{"compound": "bare Rh(111)", "system": "Ti atom (bonded to 4 Cl, and to Rh of the surface) of intact adsorbed TiCl4, coverage 1.01 per nm²", "method": "r2SCAN ΔSCF on r2SCAN+rVV10 geometries", "remark": "its lab check passed, but had no case like this; its calibration, in a metal, may not carry over; less sure for a transition metal in a compound", "binding energy of the Ti 2p3/2 photoemission line (zero at the Fermi level, calibrated using one measured line) [eV]": 454.91}
{"compound": "TiN(111), with a full layer of O in the places of the next N", "method": "r2SCAN ΔSCF on r2SCAN+rVV10 geometries", "remark": "its lab check passed, but had no case like this; an idealized termination; its calibration, in a metal, may not carry over", "Ti 2p3/2 XPS binding energy in the bulk interior, Fermi-level referenced and calibrated to a single measured line [eV]": 454.73}
{"compound": "clean (110) surface of NiAl", "system": "Ti atom (bonded to 4 Br, and to Ni of the surface) of intact adsorbed TiBr4, adsorption density 1.08 nm⁻²", "method": "PBEsol ΔSCF on r2SCAN+rVV10 geometries", "remark": "its lab check passed, but had no case like this; its calibration, in a metal, may not carry over; less sure for a transition metal in a compound", "binding energy of the Ti 2p3/2 photoemission line (zero at the Fermi level, calibrated using one measured line) [eV]": 454.89}
{"compound": "clean C54-TiSi2(001)", "system": "surface Ti atom (bonded to 7 Si, and to O of the adsorbate; level with the adsorbate-free surface's top heavy atom) beside reacted O3 (split into 3 × O (on Si and Ti)), adsorption density 0.64 nm⁻²", "method": "PBEsol ΔSCF on r2SCAN+rVV10 geometries", "remark": "its lab check passed, but had no case like this; the thin slab distorts; the surface is metastable, as it has a lower form; its calibration, in a metal, may not carry over; other products may be lower", "binding energy of the Ti 2p3/2 photoemission line (zero at the Fermi level, calibrated using one measured line) [eV]": 454.21}
{"compound": "β-Si3N4(0001) with 6.0 NH2 and 6.0 NH per nm²", "system": "Ti atom (in C6H18N3Ti; bonded to 3 N, and to N of the surface) of the adsorbed product of the step N-H* + Ti(NMe2)4 → N-Ti(NMe2)3* + HNMe2, coverage 0.67 per nm²", "method": "PBEsol ΔSCF on r2SCAN+rVV10 geometries", "remark": "its lab check passed, but had no case like this; its calibration, in a metal, may not carry over; the product may have lower forms; less sure, as electrons probably drifted into a level that the hole pulls down; less sure for a transition metal in a compound", "Ti 2p3/2 XPS binding energy referred to the vacuum level of the surface before adsorption and calibrated to a single measured peak [eV]": 459.69}
{"compound": "TiN(001)–amorphous Al2O3–TiN(001) junction with O added at an areal density of 5.2 nm⁻²", "system": "Ti atom (bonded to 6 N at 2.11 to 2.17 Å; 4.3 Å into the electrode from the electrode's outer plane) in a stack", "method": "LAK ΔSCF on r2SCAN geometries", "remark": "atoms' shifts narrowly missed their lab check; one small model of the interface; the stack has a lower, rebuilt form", "titanium 2p3/2 photoelectron binding energy Eb below the Fermi level, calibrated to one experimental reference line [eV]": 454.91, "XPS binding-energy shift of Ti 2p referenced to the average line in the electrode's interior [eV]": 0.00}
{"compound": "orthorhombic Hf0.5Zr0.5O2 thin film between (111)-oriented TiN electrodes, with 5.6 additional oxygen atoms per square nanometer", "system": "Ti atom (bonded to 5 N at 2.05 to 2.16 Å and 1 O at 2.24 Å; bonded to the added O; 2.3 Å into the electrode from the electrode's outer plane that the polarization points towards) at O on N's site (1.1 Å into the electrode from the electrode's outer plane that the polarization points towards) in a stack", "method": "PBEsol ΔSCF on r2SCAN geometries", "remark": "atoms' shifts narrowly missed their lab check; one small model of the interface; the oxide has a head-to-head domain wall", "titanium 2p3/2 photoelectron binding energy Eb below the Fermi level, calibrated to one experimental reference line [eV]": 455.68, "EB(Ti 2p) − mean EB(Ti 2p, defect-free electrode interior) [eV]": 0.09, "initial-state (IS) core-level shift ΔEIS of Ti 2p, with the mean binding energy inside the electrode of the defect-free system taken as zero [eV]": 0.11, "final-state (FS) part of the titanium 2p photoemission shift from the average line inside the electrode before the defect is introduced [eV]": -0.02}
{"compound": "(010)-oriented monoclinic HfO2 between two (001)-oriented TiN electrodes with O added at an areal density of 3.7 nm⁻²", "system": "Ti atom (bonded to 1 H at 1.97 Å and 5 N at 2.02 to 2.17 Å; bonded to the added H; 4.1 Å into the electrode from the electrode's outer plane) at interstitial H (2.7 Å into the electrode from the electrode's outer plane) in a stack", "method": "r2SCAN ΔSCF", "remark": "atoms' shifts narrowly missed their lab check; one small model of the interface", "titanium 2p3/2 photoelectron binding energy Eb below the Fermi level, calibrated to one experimental reference line [eV]": 454.80, "EB(Ti 2p) − mean EB(Ti 2p, defect-free electrode interior) [eV]": -0.17}
{"compound": "pair of (001) TiN electrodes separated by amorphous HfO2 and amorphous SiO2 (stack enriched in O by 1.7 atoms/nm²)", "system": "Ti atom (bonded to 5 N at 1.91 to 2.21 Å; 2.0 Å from the defect's centre; in the electrode's outer plane against the amorphous HfO2) at an O vacancy (2.1 Å into the amorphous HfO2 from the electrode's outer plane) in a stack", "method": "PBEsol ΔSCF on r2SCAN geometries", "remark": "atoms' shifts narrowly missed their lab check; one small model of the interface; includes a wider rearrangement of the stack; atoms move off their sites", "titanium 2p3/2 photoelectron binding energy Eb below the Fermi level, calibrated to one experimental reference line [eV]": 455.74, "EB(Ti 2p) − mean EB(Ti 2p, defect-free electrode interior) [eV]": 0.17, "initial-state (IS) core-level shift ΔEIS of Ti 2p, with the mean binding energy inside the electrode of the defect-free system taken as zero [eV]": -0.07, "final-state (FS) part of the titanium 2p photoemission shift from the average line inside the electrode before the defect is introduced [eV]": 0.24}
{"compound": "hydroxylated α-Al2O3(0001) termination with 15.3 μ-OH/nm²", "system": "Ti atom (in C9H21O3Ti; bonded to 3 O, and to 3 O of the surface) of the adsorbed product of the step O-H* + Ti(OiPr)4 → O-Ti(OiPr)3* + iPrOH, adsorption density 0.73 nm⁻²", "method": "r2SCAN ΔSCF on r2SCAN+rVV10 geometries", "remark": "its lab check passed, but had no case like this; its calibration, in a metal, may not carry over; the product may have lower forms; less sure for a transition metal in a compound", "Ti 2p3/2 XPS binding energy referred to the vacuum level of the surface before adsorption and calibrated to a single measured peak [eV]": 461.33}
{"compound": "gaseous tetrakis(ethylmethylamido)titanium (Ti(NEtMe)4)", "system": "Ti atom (bonded to 4 N), gas phase, single molecule", "method": "HSE06 ΔSCF on r2SCAN+rVV10 geometries", "remark": "its calibration, in a metal, may not carry over; less sure for a transition metal in a compound", "Ti 2p3/2 binding energy (referenced to the vacuum level, calibrated to one measured line) [eV]": 460.46}
{"compound": "(010)-oriented monoclinic ZrO2 between two (001)-oriented TiN electrodes with O added at an areal density of 5.5 nm⁻²", "system": "Ti atom (bonded to 3 O at 1.88 to 2.54 Å and 4 N at 1.97 to 2.38 Å; 2.4 Å from the defect's centre; in the electrode's outer plane) at an N vacancy (in the electrode's outer plane) in a stack", "method": "PBEsol ΔSCF on r2SCAN geometries", "remark": "atoms' shifts narrowly missed their lab check; one small model of the interface; includes a wider rearrangement of the stack; atoms move off their sites", "titanium 2p3/2 photoelectron binding energy Eb below the Fermi level, calibrated to one experimental reference line [eV]": 456.45, "EB(Ti 2p) − mean EB(Ti 2p, defect-free electrode interior) [eV]": 0.96, "initial-state (IS) core-level shift ΔEIS of Ti 2p, with the mean binding energy inside the electrode of the defect-free system taken as zero [eV]": 1.02, "final-state (FS) part of the titanium 2p photoemission shift from the average line inside the electrode before the defect is introduced [eV]": -0.06}